Calculated properties

* α-cristobalite SiO2(101) with 4.9 OCH3 per nm², C atom (in CH3; bonded to 3 H, and to C of the surface) of reacted AlMe3 (split into C2H6Al (on O) and C2H6 (with CH3 from the slab, with no bond to the surface)), coverage 0.61 per nm²: r²SCAN ΔSCF on r²SCAN+rVV10 geometries (remark: its lab check passed, but had no case like this; other products may be lower) core-level C 1s binding energy (from the vacuum level of the adsorbate-free surface, calibrated to one measured line) 289.15 eV
* clean Si(100)-p(2×2) with buckled dimers, C atom (bonded to H, 2 C and Pt; one of 2 alike) of intact adsorbed Pt(MeCp)Me3, coverage 0.85 per nm²: r²SCAN ΔSCF on r²SCAN+rVV10 geometries (remark: its lab check passed, but had no case like this; partly dissociated, with a bond stretched by over 18%; at best metastable, as a reacted form is lower) core-level C 1s binding energy (from the vacuum level of the adsorbate-free surface, calibrated to one measured line) 289.70 eV